Calculated properties

| Crystal | Symmetry | Method | ρ_calc [g/cc] | Average nearest-neighbor distance [Å] | a-axis length [Å] | Cell parameter along the b axis [Å] | Unit-cell parameter c [Å] | β angle of the conventional unit cell [deg] |
|---|---|---|---|---|---|---|---|---|
| Hf4TaNb2C7 | Cm | DFT-r2SCAN | 11.66 | 2.258 | 10.71 | 3.221 | 9.668 | 95.81 |